Computed values

When AlB2-type CrB2 ([1-100]–[11-20] shear strain: +1.5%) is calculated with PBEsol+DMFT, the largest lasting moment of a d shell in the paramagnet is 1.031 μB, the largest instantaneous moment of a d shell is 2.140 μB and the mass enhancement of the quasiparticles is 2.551.
When Sc3FeO [Pm-3m, #221] (-1.5% (111) biaxial strain) is calculated with PBEsol+DMFT, the largest lasting moment of a d shell in the paramagnet is 1.748 μB, the largest instantaneous moment of a d shell is 2.350 μB and the mass enhancement of the quasiparticles is 3.122.
We ran PBEsol+DMFT on HfTiIr2Au2Ga2 [P-4m2] and found that its largest lasting moment of a d shell in the paramagnet is 0.096 μB, its largest instantaneous moment of a d shell is 1.548 μB and its mass enhancement of the quasiparticles is 1.030.
We ran PBEsol+DMFT on Mo2MnVPt4 [Cmmm] and found that its largest lasting moment of a d shell in the paramagnet is 3.097 μB and its largest instantaneous moment of a d shell is 3.390 μB.
We ran PBEsol+DMFT on NiZn2Al6 [P-62m] and found that its largest lasting moment of a d shell in the paramagnet is 0.018 μB, its largest instantaneous moment of a d shell is 0.942 μB and its mass enhancement of the quasiparticles is 1.019.
When Mn2AsPSe8 [P-1] is calculated with PBEsol+DMFT, the largest lasting moment of a d shell in the paramagnet is 2.718 μB and the largest instantaneous moment of a d shell is 3.052 μB.
We ran PBEsol+DMFT on Ni2SiO4 [Fd-3m] (-1.6% biaxial strain in the (110) plane) and found that its largest lasting moment of a d shell in the paramagnet is 1.874 μB and its largest instantaneous moment of a d shell is 1.907 μB.
We ran PBEsol+DMFT on TiV5 [P2/m, #10] and found that its largest lasting moment of a d shell in the paramagnet is 0.536 μB, its largest instantaneous moment of a d shell is 1.990 μB and its mass enhancement of the quasiparticles is 1.368.
When Ta2CrCo3 [R-3m, #166] is calculated with PBEsol+DMFT, the largest lasting moment of a d shell in the paramagnet is 0.436 μB, the largest instantaneous moment of a d shell is 2.035 μB and the mass enhancement of the quasiparticles is 1.329.
When ScZrRuCo [F-43m] is calculated with PBEsol+DMFT, the largest lasting moment of a d shell in the paramagnet is 0.298 μB, the largest instantaneous moment of a d shell is 1.461 μB and the mass enhancement of the quasiparticles is 1.434.
We ran PBEsol+DMFT on VP4 [C2/m, #12] and found that its largest lasting moment of a d shell in the paramagnet is 0.474 μB, its largest instantaneous moment of a d shell is 1.897 μB and its mass enhancement of the quasiparticles is 1.465.
When TaTi2Fe3Co3Si3 [Imm2, #44] is calculated with PBEsol+DMFT, the largest lasting moment of a d shell in the paramagnet is 0.593 μB, the largest instantaneous moment of a d shell is 1.722 μB and the mass enhancement of the quasiparticles is 1.942.
We ran PBEsol+DMFT on Sr2CoRuFe2Si4 [C222, #21] and found that its largest lasting moment of a d shell in the paramagnet is 0.407 μB, its largest instantaneous moment of a d shell is 1.739 μB and its mass enhancement of the quasiparticles is 1.367.
We ran PBEsol+DMFT on W3NbC2Si2 [P3m1, #156] and found that its largest lasting moment of a d shell in the paramagnet is 0.081 μB, its largest instantaneous moment of a d shell is 1.690 μB and its mass enhancement of the quasiparticles is 1.016.
We ran PBEsol+DMFT on HfTiZrSn [P4mm, #99] (at the lattice parameters of HfTiNbSn) and found that its largest lasting moment of a d shell in the paramagnet is 0.228 μB, its largest instantaneous moment of a d shell is 1.663 μB and its mass enhancement of the quasiparticles is 1.084.
We ran PBEsol+DMFT on TiAl [P6_3/mmc, #194] and found that its largest lasting moment of a d shell in the paramagnet is 0.260 μB, its largest instantaneous moment of a d shell is 1.670 μB and its mass enhancement of the quasiparticles is 1.217.